DFT results

Compound, Space group, System, Theory, Remark, Formation energy [eV]
Rb2Hf2O5, P4/mmm, "neutral Rb vacancy (8-fold site), 36-atom cell, from the pure elements", AM05, doubtful: it includes the strain energy of another functional's geometry, 3.51
Al2Cu, P-3m1, "neutral Cu interstitial, under +2% of biaxial strain in the (0001) plane ({111} on the underlying cubic axes), 27-atom cell, Al-rich", SCAN, doubtful: it includes the strain energy of another functional's geometry, 1.42
Bi2InSbTe6, -, "neutral Te vacancy (next to 4 Bi, 1 In and 1 Sb) in a sheet, 20-atom cell, μ_i = μ_i(pure element)", PET-OMat-S+D3(BJ) (machine-learned potential), -, 1.78
SnSi2Ge3, P3m1, "neutral Si vacancy (site 2 of 2), 24-atom cell, from the pure elements", r2SCAN meta-GGA, -, 2.49
HfZrSiGeO8, I-4m2, "neutral O vacancy (next to 1 Ge), 36-atom cell, μ_i = μ_i(pure element)", DFT (PBEsol), -, 3.77
PbCdSeTe, R3m, "neutral Te antisite on the Cd site, 28-atom cell, μ_i = μ_i(pure element)", DFT-LDA, -, 1.63
MgCu2, Fd-3m, "neutral Cu vacancy, in the copper-rich limit, using a cell of 24 atoms", SevenNet-l3i5 (machine-learned potential), -, 0.95
NbPtSSe3, P3m1, "neutral Nb vacancy, 24-atom cell, μ_i = μ_i(pure element)", r2SCAN meta-GGA, doubtful: it includes the strain energy of another functional's geometry, 3.71
HfZrTi2O8, Pm, "neutral O vacancy (site 5 of 8), 24-atom cell, μ_i = μ_i(pure element)", DFT (PBE), -, 5.14
Hf2SnSiO8, Cmm2, "neutral O vacancy (site 2 of 4), 24-atom cell, μ_i = μ_i(pure element)", WC, doubtful: it includes the strain energy of another functional's geometry, 4.69
W4S3Se5, P3m1, "neutral Se antisite on the W site (site 1 of 4), 36-atom cell, μ_i = μ_i(pure element)", PBE+D3(BJ), -, 4.97
BiSb3Te6, Cm, "neutral Te vacancy (next to 2 Bi), 30-atom cell, from the pure elements", PBE+rVV10L, doubtful: it includes the strain energy of another functional's geometry, 1.08
Ga2BiSe4, P4/nnc, "neutral Cu interstitial defect, 28-atom cell, μ_i = μ_i(pure element)", r2SCAN meta-GGA, -, 1.69
GaAl5N6, R3, "neutral Al vacancy (site 3 of 3), 48-atom cell, from the pure elements", revPBE+D3(BJ), doubtful: it includes the strain energy of another functional's geometry, 9.42
In3Al5Sb8, Pm, "neutral In vacancy (site 3 of 3), 32-atom cell, from the pure elements", BLYP, doubtful: it includes the strain energy of another functional's geometry, 0.99
vaesite (nickel disulfide), -, "neutral S vacancy, in the nickel-rich limit, using a cell of 24 atoms", MACE-MPA-0 (machine-learned potential), -, 0.21